Simulation summary

We ran DFT (r2SCAN) on BaSi2 [P4_332] and found that its avg. Bader charge (Ba) is 1.24 e and its avg. Bader charge (Si) is -0.62 e.
When HfZr2CoCu2Al3 [Amm2] is calculated with DFT (r2SCAN), the avg. Bader charge (Hf) is 1.45 e, the avg. Bader charge (Zr) is 1.46 e, the avg. Bader charge (Co) is -3.22 e, the avg. Bader charge (Cu) is -2.23 e and the avg. Bader charge (Al) is 1.10 e.